Within GGA-PBEsol, CrCaF₆ in R3̄m is found to have a ΔEf of -3.0 eV atom⁻¹.
CuAg₇ in Cmmm was studied in PET-MAD-S 1.6 (machine-learned potential), where its ΔEf equals 0.0 eV atom⁻¹.
PtIrCo₆ in P4/mmm was studied in SevenNet-l3i5 (machine-learned potential), where its ΔEf equals 0.0 eV atom⁻¹.
Within MACE-MPA-0+D3(BJ) (machine-learned potential), ZrHf₃O₈ in R3̄m is found to have a ΔEf of -3.7 eV atom⁻¹.
Within SevenNet-l3i5 (machine-learned potential), RhIr₂Fe in I4̄m2 is found to have a ΔEf of 0.0 eV atom⁻¹.
Within HSE, CdAlSbSe in R3m is found to have a ΔEf of -0.6 eV atom⁻¹.
FeLa₂Ge₄ in Amm2 was studied in GGA-PBEsol, where its ΔEf equals -0.6 eV atom⁻¹.
Within WC, ZrBi₂Au₂O₄Se₂ in I4/mmm (remark: doubtful: it includes the strain energy of another functional's geometry) is found to have a ΔEf of -1.3 eV atom⁻¹.
Within N12, Pd₆CrY in P4/mmm (remark: not the ground state; doubtful: it includes the strain energy of another functional's geometry) is found to have a ΔEf of -0.4 eV atom⁻¹.
Au₈Pt₃ in C2/m was studied in GGA-PBEsol, where its ΔEf equals 0.0 eV atom⁻¹.
TiMo₄SSe₉ in P3m1 was studied in rVV10, where its ΔEf equals -0.5 eV atom⁻¹.
Al₄CuNi in P3m1 was studied in GGA-PBEsol, where its ΔEf equals -0.2 eV atom⁻¹.
Zn₄Ag₄Li in I4/mmm was studied in MACE-MPA-0 (machine-learned potential), where its ΔEf equals -0.1 eV atom⁻¹.
Within r²SCAN, YLaAg₂S₄ in I4̄m2 is found to have a ΔEf of -1.6 eV atom⁻¹.
Within GGA-PBEsol, Al₂CaSb in P4/mmm is found to have a ΔEf of -0.3 eV atom⁻¹.
Sc2Ir2Al in Immm was studied in PET-OMat-S (machine-learned potential), where its ΔEf equals -1.0 eV atom⁻¹.
Au2Al2SeTe3 in C2 was studied in SG4, where its ΔEf equals -0.2 eV atom⁻¹.
Within LDA, Ge₃SSeTe in Cm (remark: doubtful: it includes the strain energy of another functional's geometry) is found to have a ΔEf of -0.2 eV atom⁻¹.
cobalt phosphosulfide in P2₁/c was studied in r²SCAN, where its ΔEf equals -0.6 eV atom⁻¹.
Within HSE, Cs2O in R-3m is found to have a ΔEf of -0.9 eV atom⁻¹. In experiments on Cs2O (hexagonal, R-3m), the formation enthalpy is -346 kJ/mol (298 K).
Within PET-OMat-S (machine-learned potential), MnAl₂Mg₂S₆ in C2/m is found to have a ΔEf of -1.1 eV atom⁻¹.
Pd₇Ge₂Si₂ in P3m1 was studied in GGA-PBEsol, where its ΔEf equals -0.5 eV atom⁻¹.
Within LAK, Ni₂GeSe₄ in Fd3̄m (remark: doubtful: it includes the strain energy of another functional's geometry) is found to have a ΔEf of -0.2 eV atom⁻¹.
lithium selenogallate in P4̄m2 was studied in r2SCAN+D4, where its ΔEf equals -1.0 eV atom⁻¹.
MgCu₆Ge in Amm2 was studied in MS-B86bl (remark: doubtful: it includes the strain energy of another functional's geometry), where its ΔEf equals 0.0 eV atom⁻¹.
Zr4Rh4Sb3As in P-43m was studied in LDA (remark: doubtful: it includes the strain energy of another functional's geometry), where its ΔEf equals -1.0 eV atom⁻¹.
CuSrS₂ in P4/mmm was studied in RPA@r2SCAN, where its ΔEf equals -1.3 eV atom⁻¹.
Al₅NiPdSr in Imm2 was studied in LDA (remark: doubtful: it includes the strain energy of another functional's geometry), where its ΔEf equals -0.6 eV atom⁻¹.
InGa₃As₄ in P3m1 was studied in GGA-PBEsol, where its ΔEf equals -0.3 eV atom⁻¹.
Within r²SCAN, In8P3Sb5 in Cm (Cm order with 54% unlike pairs) is found to have a ΔEf of -0.3 eV atom⁻¹.
copper niobium selenide in I4̄2m was studied in PET-OMat-S (machine-learned potential), where its ΔEf equals -0.3 eV atom⁻¹.
Within GGA-PBEsol, Hf2Zr2CrN5 in Immm (spins ferromagnetic) is found to have a ΔEf of -1.7 eV atom⁻¹.